First-principles data

According to PET-OMat-S (machine-learned potential), Co3Ni2Cu (P3m1) has a volume per atom of 11.0 Å3/atom.
According to r²SCAN, strontium dioxide (C2/c) (+1.5% shear, axes [010] and [001]) (remark: doubtful: the differences between the cells may be largely numerical noise or rounding) has a hole effective mass (harmonic mean over directions) of 1.831 mₑ.
At the PET-MAD-S 1.6 (machine-learned potential) level, σ-AlTa2 (+1% uniaxial deformation along [100]) shows a strain energy E_s of 1.345 meV/atom and a tension-positive uniaxial stress of 2.538 GPa.
At the HSE06 level, hafnium monosulfide (P6_3/mmc) shows a C13 of 94.45 GPa, a C33 of 320.2 GPa, a C44 of 171.5 GPa, a Poisson's ratio (Hill) of 0.215, a speed of sound (longitudinal, polycrystalline) of 5.474 km/s and a transverse elastic wave velocity in the polycrystal of 3.296 km/s.
At the r²SCAN level, SbP3N4 (Cm) shows a crystal density of 3.651 g/cc, a mean NN distance of 1.748 Å, a unit-cell parameter a of 10.28 Å, a b of 2.775 Å, a c lattice constant of 9.201 Å and a β angle of the conventional unit cell of 110.2 deg.
According to PET-OMat-S (machine-learned potential), Pb2HgS3 (lead mercury sulfide) (Immm) has an enthalpy of formation of -0.33 eV atom⁻¹.
At the BEEF-vdW level, AlGa2NP2 (P3m1) shows a volume per atom of 17.8 Å3/atom.
At the LDA level, FeGeAl (I4mm) shows an enthalpy of formation of -0.26 eV atom⁻¹.
According to PBEsol, CoIn3 (P42/mnm) (+2.25% uniaxial strain along [110], other dimensions held) (remark: doubtful: the average over energy may be far from the value at the Fermi level itself, and can even change the other way) has a density of states N(E) averaged over approximately E_F ± 0.4 eV of 0.454 states/eV per atom.
According to SCAN+rVV10, PS2 (P-3m1) has a density of states N(E) averaged over approximately E_F ± 0.2 eV of 0.347 states/eV per atom and a ⟨v_F⟩ of 6.155 10⁵ m/s.
According to r²SCAN, Rb2NaFeBr6 (rubidium sodium iron bromide) (Fm-3m) (remark: not the ground state) has a magnetic moment of 0.50 μ_B/atom.
At the PET-OMat-S (machine-learned potential) level, ScRuZn5 (P4/mmm) (on the lattice of ScRuAl5) shows a C44 of 55.14 GPa, a Poisson's ratio (Hill) of 0.311, a speed of sound (longitudinal, polycrystalline) of 4.365 km/s, a transverse elastic wave velocity in the polycrystal of 2.285 km/s and an elastic Debye temperature θ_D of 294.7 K.